| compound | space group | functional | remark | result |
|---|---|---|---|---|
| RbEr₂Cu₃S₅ | No. 63 | r²SCAN | - | bulk modulus B_0 62 GPa |
| (NH4)2NaVF6 | C2/m | r2SCAN+U | - | V magnetic moment 1.53 μ_B |
| TmMnGe | P-62m | r²SCAN | 4f moments left out | volume scaling exponent of the magnetic moment 0.63; B 84.9 GPa |
| AlPSe | No. 12 | r2SCAN+rVV10 | - | density of states effective mass of holes 1.6 m_e; VB effective density of states at 300 K 5.3e+19 cm⁻³; valence-band separation E_v1 − E_v2 1.00 eV |
| Ba₈Au₂P | No. 12 | r²SCAN | - | Ba-5d N(E_F) per eV per Ba atom 0.72; Au-5d N(E_F) per eV per Au atom 0.018; P-3p N(E_F) per eV per P atom 0.19 |
| Fe₂IrPt₈ | No. 12 | r²SCAN | - | electronic density of states N(E_F) with SO coupling 0.88 per eV per atom; binding energy per atom relative to free atoms (SOC included) 5.30 eV/atom |
| Ba₄SrNb₃O₁₂ | No. 229 | r²SCAN | - | Ba-site V_zz 4.27 ×10²¹ V/m²; η_Q(Ba) 0.00; Ba NQCC (absolute value) 24.3 MHz; highest Ba NQR frequency 12.2 MHz; Sr-site V_zz 0.00 ×10²¹ V/m²; Nb-site V_zz -26.3 ×10²¹ V/m² |
| Nb₅B₂As | No. 140 | r²SCAN | - | reflectance at 450 nm 49 %; reflectance at 550 nm 51 %; reflectance at 633 nm 53 %; reflectance at 650 nm 54 % |